{"formula": "NO adsorbed on GaN(0001), with NH2 on three in four of the top Ga atoms and NH3 on the rest", "case": "coverage 0.95 per nm², intact", "xc": "r2SCAN+rVV10", "remark": "the slab has an unscreened polarization field", "net charge of the adsorbed species by Bader partitioning [e]": -0.10, "shift in the local vacuum level above the surface upon adsorption [eV]": 0.20, "absolute value of the Hirshfeld magnetic moment on the adsorbate [μB]": 0.98}
{"formula": "interstitially incorporated C close to where the SiO2 film meets the 4H-SiC(1-100) substrate", "case": "in SiO2 (amorphous), d = 5.1 Å from interface 2, bonded neighbours 1 O + 1 Si and 1 O + 2 Si in charge states +2 and -2, respectively", "xc": "HSE", "remark": "one site in one model; one charge is only metastable; includes a wider rearrangement of the stack; its depth differs with its charge; this method missed its lab check", "vertical (-2 → -1) level relative to the valence band maximum of 4H-SiC [eV]": 3.26, "E_rel (q: -2 → -1, after the vertical transition) [eV]": 1.36, "ΔQ (-1/-2) [amu^½ Å]": 3.2}
{"formula": "β-phase Ga2O3 (C2/m) doped on Ga sites to Ce/(Ce + Ga) = 1.67 at.% (6.3×10²⁰ Ce atoms/cm³)", "case": "ordered array of neutral impurities, 6 nearest-neighbor O, pure host's r2SCAN lattice, spin-orbit coupling neglected", "xc": "TASK on r2SCAN geometries", "remark": "not checked against measurements; dopant states pin the Fermi level, so the carrier count is an estimate", "mean energy of the lowest majority-spin Ce f level in the conduction band (above the valence band edge) [eV]": 4.44, "bottom of the lowest majority-spin Ce f level in the conduction band (above the valence band edge) [eV]": 4.43, "top of the lowest majority-spin Ce f level in the conduction band (above the valence band edge) [eV]": 4.44, "filling of the lowest majority-spin Ce f level in the conduction band [%]": 83, "share on Ce of the lowest majority-spin Ce f level in the conduction band [%]": 99}
{"formula": "hexagonal lanthanum sesquioxide", "sg": "P-3m1", "case": "Sn-on-La substitution, S = 1/2 center, net charge 0, symmetry ~C3v", "xc": "HSE", "remark": "this charge is never the stable one", "total spin population on the La atoms [electrons]": 0.04, "total spin population on the O atoms [electrons]": 0.52, "total spin population on the Sn atoms [electrons]": 0.44}
{"formula": "NbN", "sg": "Fm-3m", "case": "in tension along [210], other stresses relaxed", "xc": "GGA-PBEsol", "remark": "in r2SCAN the structure is unstable, or nearly so, even before it's strained", "σ_true at 1% tensile strain [GPa]": 3.13, "σ_true at 2.5% tensile strain [GPa]": 8.15, "σ_true at 5% tensile strain [GPa]": 14.3, "σ_true at 6.2% tensile strain [GPa]": 16.7, "σ_true at 6.6% tensile strain [GPa]": 16.9, "σ_true at 7.5% tensile strain [GPa]": 16.2}
{"formula": "diamond(111), with one H on each top C atom, after adsorbing 6.8 HF per nm²", "case": "surface area of 0.88 nm² per cell", "xc": "rev-vdW-DF2//r2SCAN+rVV10", "remark": "a rebuilt layer, which a real surface needn't reach; r2SCAN+rVV10 missed its lab check on level shifts", "shift of the vacuum level from the unmodified surface, relative to the potential deep in the slab [eV]": 0.89}
{"formula": "initially bare amorphous HfO2 surface with O replaced by 2 Cl (7.5 per nm²)", "case": "recoil ejection of HfCl3 from the surface, HfCl3 given 4.456 eV along the outward surface normal as one unit, bound by 3 Hf-Cl bonds, Hf 1.39 Å beneath the top atom, 1.19 nm² cell, T = 0 K, one MD run, leaving fragment counted as the kicked atoms and any ligands that stayed on them, without those that detached", "xc": "r2SCAN molecular dynamics", "remark": "a learned potential made the glass", "m_sph of the departing fragment at t = 266.04 fs [μB]": 0.00, "m_sph of the departing fragment at t = 317.03 fs [μB]": 0.00, "m_sph of the departing fragment at t = 377.03 fs [μB]": 0.00, "m_sph of the departing fragment at t = 437.03 fs [μB]": 0.00, "m_sph of the departing fragment at t = 497.03 fs [μB]": 0.00, "m_sph of the departing fragment at t = 560.03 fs [μB]": 0.00}
{"formula": "α-cristobalite SiO2(101) at 4.9 single silanols nm⁻² after addition of HCl (2.5 nm⁻²)", "case": "one impact of a neutral 25 eV Ar atom, incident along the normal, aimed at a point 0.1 Å from the highest Si atom, on a line that passes 1.16 Å from H 0.5 Å above the top and 0.81 Å from O 0.1 Å below the top, slab at 0 K, depths below the host's highest atom, negative above it", "xc": "r2SCAN molecular dynamics", "remark": "one trajectory, not a mean", "depth of the projectile at t = 34.6 fs [Å]": -0.60, "depth of the projectile at t = 44.6 fs [Å]": -0.07, "depth of the projectile at t = 97.8 fs [Å]": 0.02, "depth of the projectile at t = 158 fs [Å]": -0.89, "depth of the projectile at t = 242.2 fs [Å]": -2.59, "depth of the projectile at t = 305.1 fs [Å]": -3.88}
{"formula": "oxygen adatom on the Ir(111) surface precovered with 1.9 hfac per nm²", "case": "1.61 nm² cell, hfac: hexafluoroacetylacetonate", "xc": "rev-vdW-DF2", "net charge of the adsorbed species by Bader analysis [e]": -0.75, "change in work function due to adsorption [eV]": 0.04, "largest harmonic frequency of the adsorbed species [cm⁻¹]": 495}
{"formula": "gas-phase silylation Sc(acac)3 + SiH4 → Sc(SiH3)(acac)2 + Hacac", "case": "Hacac: acetylacetone (enol), acac: acetylacetonate", "xc": "transition-state theory with Eckart tunneling on PBE0-D3(BJ)//ωB97X-D3(BJ)", "remark": "not checked against measurements", "log10 of the bimolecular rate constant in cm³/(molecule·s) at 100 °C (high-pressure limit)": -41.9, "log10 of the bimolecular rate constant in cm³/(molecule·s) at 200 °C (high-pressure limit)": -35.9, "log10 of the bimolecular rate constant in cm³/(molecule·s) at 300 °C (high-pressure limit)": -32.0, "log10 of the bimolecular rate constant in cm³/(molecule·s) at 400 °C (high-pressure limit)": -29.2}
{"formula": "P transport along the (11-23)/[1-100] symmetric tilt grain boundary in hexagonal close-packed Ru", "xc": "RPBE", "remark": "the same calculation in r2SCAN missed its lab check", "ΔE_sub of P relative to the most stable P state there [eV]": 0.00, "excess energy of the P_Ru–V_Ru defect complex over the most favorable P state there [eV]": 0.96, "energy difference between the P interstitial or interstitialcy and the most stable state of P there [eV]": 0.03}
{"formula": "MgAl2O4 spinel", "sg": "Fd-3m", "case": "P on Mg's site, in the growth that favours it most, with chemical potentials relative to the elements of 0 eV for P and -2.57 eV for Mg", "xc": "r2SCAN with HSE06 band edges", "remark": "an unsure finite-size correction; not checked against measurements", "charge-state +3 formation energy (E_F at the VB maximum) [eV]": -8.79, "formation energy with the Fermi level at midgap [eV]": 1.99}